dissociative electron ionisation of an isolated BF(NH₃) molecule into BF⁺, neutral NH₃ and 2 outgoing electrons was studied in CCSD(T)//ωB97X-D3(BJ) (remark: not checked against measurements), where its thermochemical reaction threshold ΔE(0 K) equals 11.14 eV.
the gas-phase dissociative ionization e⁻ + AsO → As⁺ + O + 2 e⁻ was studied in CCSD(T)//ωB97X-D3(BJ) (remark: not checked against measurements; an atom's spin-orbit lowering may be too small), where its thermochemical reaction threshold ΔE(0 K) equals 14.63 eV.
Within r2SCAN-D4//ωB97X-D3(BJ), the gas-phase ion-pair formation e⁻ + LaMe2(OH) → LaMe2⁺ + OH⁻ + e⁻ (remark: not checked against measurements) is found to have a thermochemical reaction threshold ΔE(0 K) of 8.71 eV.
the gas-phase dissociative electron attachment e⁻ + SnH3(NCO) → SnH2(NCO) + H⁻ was studied in r2SCAN-D4//ωB97X-D3(BJ) (remark: not checked against measurements), where its thermochemical reaction threshold ΔE(0 K) equals 2.34 eV.
Within B2GP-PLYP-D3(BJ)//ωB97X-D3(BJ), the gas-phase dissociative electron attachment e⁻ + MoCpCl(CO) → MoCl(CO)⁻ + Cp (remark: not checked against measurements) is found to have a thermochemical reaction threshold ΔE(0 K) of 2.80 eV.
the gas-phase dissociative ionization e⁻ + InH2(SMe) → InH(SMe) + H⁺ + 2 e⁻ was studied in PBE0-D3(BJ)//ωB97X-D3(BJ) (remark: not checked against measurements), where its thermochemical reaction threshold ΔE(0 K) equals 16.48 eV.
the gas-phase dissociative ionization e⁻ + C2F5I → C2F5⁺ + I + 2 e⁻ (parent molecule: pentafluoroiodoethane) was studied in ωB97M-V//ωB97X-D3(BJ), where its thermochemical reaction threshold ΔE(0 K) equals 11.33 eV.
Within PBE0-D3(BJ)//ωB97X-D3(BJ), the gas-phase dissociative ionization e⁻ + TaF5(NH3) → TaF5 + NH3⁺ + 2 e⁻ (remark: not checked against measurements) is found to have a thermochemical reaction threshold ΔE(0 K) of 11.29 eV.
Within ωB97M-V//ωB97X-D3(BJ), the gas-phase dissociative electron attachment e⁻ + ZnEt(NEtMe) → ZnEt + NEtMe⁻ (remark: not checked against measurements) is found to have a thermochemical reaction threshold ΔE(0 K) of 2.38 eV.
the loss of H⁻ on electron attachment to an isolated CH₂FCH=CH₂ molecule to leave neutral CH₂FCCH₂ (parent molecule: 3-fluoropropene) was studied in r2SCAN-D4//ωB97X-D3(BJ) (remark: not checked against measurements), where its thermochemical reaction threshold ΔE(0 K) equals 3.71 eV.
the gas-phase dissociative electron attachment e⁻ + Si(OMe)3(StBu) → Si(OMe)3 + StBu⁻ was studied in B2GP-PLYP-D3(BJ)//ωB97X-D3(BJ) (remark: not checked against measurements), where its thermochemical reaction threshold ΔE(0 K) equals 2.06 eV.
the ionizing electron–RhI(CO)₂ collision producing RhI(CO) + CO⁺ + 2e in the gas phase was studied in ωB97M-V//ωB97X-D3(BJ) (remark: not checked against measurements; a ground state's spin is unsure), where its thermochemical reaction threshold ΔE(0 K) equals 15.88 eV.
the gas-phase EI fragmentation TaCl₅(OH₂) + e⁻ → [TaCl₄(OH₂)]⁺ + Cl + 2e⁻ was studied in ωB97M-V//ωB97X-D3(BJ) (remark: not checked against measurements), where its thermochemical reaction threshold ΔE(0 K) equals 10.49 eV.
Within r2SCAN-D4//ωB97X-D3(BJ), the gas-phase dissociative ionization e⁻ + SbOBr2 → SbOBr + Br⁺ + 2 e⁻ (remark: not checked against measurements) is found to have a thermochemical reaction threshold ΔE(0 K) of 13.20 eV.
Within B2GP-PLYP-D3(BJ)//ωB97X-D3(BJ), the gas-phase dissociative electron attachment e⁻ + SiPhF3 → SiF3 + Ph⁻ (remark: not checked against measurements) is found to have a thermochemical reaction threshold ΔE(0 K) of 3.64 eV.
Within ωB97M-V//ωB97X-D3(BJ), the gas-phase ion-pair formation e⁻ + TiCl(OEt) → Ti(OEt)⁺ + Cl⁻ + e⁻ (remark: not checked against measurements) is found to have a thermochemical reaction threshold ΔE(0 K) of 7.68 eV.